[PET-OMat-S (machine-learned potential)] PbCdSSe (R3m): lowest optical phonon at the zone centre (negative if imaginary) = 53.84 cm⁻¹
[DFT-LDA] SnTe, sheet: lowest optical phonon at the zone centre (negative if imaginary) = 21.19 cm⁻¹
[r2SCAN meta-GGA] cubic HgAgO (F-43m): lowest optical phonon at the zone centre (negative if imaginary) = 103.6 cm⁻¹
[DFT (PBEsol)] orthorhombic WTiO4 (Cmmm): lowest optical phonon at the zone centre (negative if imaginary) = 139.1 cm⁻¹
[SevenNet-0 (machine-learned potential)] tetragonal PtCoAl2 (P4/mmm): lowest optical phonon at the zone centre (negative if imaginary) = 45.63 cm⁻¹
[DFT (PBEsol)] Na5Cl4Br (R-3m), -2.25% biaxial strain in the (0001) plane: lowest optical phonon at the zone centre (negative if imaginary) = 50.15 cm⁻¹, mean electronic relative permittivity = 2.678, long-wavelength refractive index (mean over directions) = 1.637, birefringence (extraordinary less ordinary index) = -0.004
[PET-OMAD-S+D3(BJ) (machine-learned potential)] rhombohedral InSbS3 (R3m): lowest optical phonon at the zone centre (negative if imaginary) = 59.12 cm⁻¹
[SevenNet-0+D3(BJ) (machine-learned potential)] Ti2SiGeO8 (Imm2): lowest optical phonon at the zone centre (negative if imaginary) = 119.7 cm⁻¹
[r2SCAN meta-GGA] Ga2PAs (Pmn21), +2% biaxial strain in the (001) plane, other dimensions held: lowest optical phonon at the zone centre (negative if imaginary) = 81.35 cm⁻¹
[PBE+D3(BJ)] Mg2Br3I (P3m1), +3% uniaxial strain along [11-20], other dimensions held: lowest optical phonon at the zone centre (negative if imaginary) = 17.36 cm⁻¹, mean electronic relative permittivity = 3.630
[DFT (PBE)] rhombohedral InAlAsSb (R3m): lowest optical phonon at the zone centre (negative if imaginary) = 45.84 cm⁻¹
[PET-OMat-S (machine-learned potential)] orthorhombic NbWCN (Pmm2), biaxially strained by -1.5% in the (010) plane: lowest optical phonon at the zone centre (negative if imaginary) = 203.1 cm⁻¹
[CHGNet 0.3.0 (machine-learned potential)] wurtzite AlAs (P63mc), +0.75% uniaxial strain along [1-100]: lowest optical phonon at the zone centre (negative if imaginary) = 47.14 cm⁻¹
[MEAM (force field)] orthorhombic MnFe7 (Cmmm): lowest optical phonon at the zone centre (negative if imaginary) = 49.04 cm⁻¹
[PET-MAD-S 1.6 (machine-learned potential)] trigonal MgZnO2 (P-3m1), +1.2% strain applied along the [11-20] axis: lowest optical phonon at the zone centre (negative if imaginary) = 82.93 cm⁻¹
[DFT-LDA] tetragonal YOCl, under +2.25% shear between [001] and [100]: lowest optical phonon at the zone centre (negative if imaginary) = 108.2 cm⁻¹, mean electronic relative permittivity = 4.503, long-wavelength refractive index (mean over directions) = 2.122
[PET-MAD-S 1.6+D3(BJ) (machine-learned potential)] orthorhombic KTlAl2F8 (Cmmm): lowest optical phonon at the zone centre (negative if imaginary) = -27.73 cm⁻¹
[r2SCAN meta-GGA] orthorhombic Sc3AlN4 (Cmmm), -1% strain applied along the [001] axis: lowest optical phonon at the zone centre (negative if imaginary) = 174.9 cm⁻¹
[rVV10] orthorhombic Sn2SSe (Pmn2_1), pressurized to 6 GPa: lowest optical phonon at the zone centre (negative if imaginary) = 33.70 cm⁻¹
[PET-OMat-S (machine-learned potential)] hexagonal NbP (P-6m2), same cell size and shape as MoP: lowest optical phonon at the zone centre (negative if imaginary) = 425.8 cm⁻¹
[PET-OMat-S (machine-learned potential)] HfNbC2 (P4/mmm): lowest optical phonon at the zone centre (negative if imaginary) = 185.2 cm⁻¹
[DFT-LDA] tetragonal ScInN2 (P4/mmm), -1% strain applied along the [110] axis: lowest optical phonon at the zone centre (negative if imaginary) = 145.8 cm⁻¹
[GFN1-xTB (tight binding)] trigonal SnSi7C8 (P3m1): lowest optical phonon at the zone centre (negative if imaginary) = 67.96 cm⁻¹
[DFT (PBE)] VS2, sheet, same cell size and shape as TaS2: lowest optical phonon at the zone centre (negative if imaginary) = 170.7 cm⁻¹